Calculated properties

When the substitutional Ru-P pair (both on Cu sites) in cubic copper (Fm-3m) (108-site supercell, 3.63 Å apart, on lattice sites 3.57 Å apart, sharing 4 host neighbours) is calculated with r2SCAN (remark: this method missed its lab check on indium's pairs in Cu and Ag), the binding energy (positive if they attract) is -0.099 eV.